- Pb2ZrSnO6 (Amm2), -0.75% biaxial strain in the (100) plane: PBE CBM effective mass 0.31 mₑ
- CdZn4S5 (P3m1, #156), +2% biaxial strain in the (0001) plane, other dimensions held: PBE CBM effective mass 0.18 mₑ
- CsScSeTe (Fmmm, #69), on the lattice of CsAlSeTe: PBEsol CBM effective mass 0.87 mₑ
- In4AlAs5 (R3m, #160): r2SCAN+D3(BJ) CBM effective mass 0.03 mₑ
- La2O2Se (P-3m1), -2% uniaxial strain along [0001]: TPSS CBM effective mass 0.86 mₑ
- SnSi3O8 (C2, #5), -2% biaxial strain in the (001) plane: PBE CBM effective mass 0.78 mₑ
- MgO (Fm-3m), +1.5% uniaxial strain along [110]: GLLB-SC CBM effective mass 0.40 mₑ
- In3AlO6 (R3, #146): LDA CBM effective mass 0.22 mₑ
- GaAl2Sb3 (I-4m2, #119), +1% uniaxial strain along [001], other dimensions held: r2SCAN CBM effective mass 0.11 mₑ
- LaLuO3 (P3m1, #156): PBEsol (remark: doubtful) CBM effective mass 1.16 mₑ
- W2SeTe3 (P-6m2), P3m1 order with 0% unlike pairs: LDA CBM effective mass 0.46 mₑ
- tetragonal ZrOS, +3% uniaxial strain along [110], other dimensions held: r2SCAN CBM effective mass 0.45 mₑ
- LaLuGa2O6 (P4/mmm, #123): r2SCAN CBM effective mass 0.57 mₑ
- Au2BiSbS4 (Cc): PBE (remark: doubtful) CBM effective mass 0.85 mₑ
- Sc4Al3N7 (Immm, #71), -1.2% biaxial strain in the (001) plane: PBEsol (remark: doubtful) CBM effective mass 0.29 mₑ
- GaAlO3 (Cm, #8), -3% biaxial strain in the (001) plane: mBJ CBM effective mass 0.40 mₑ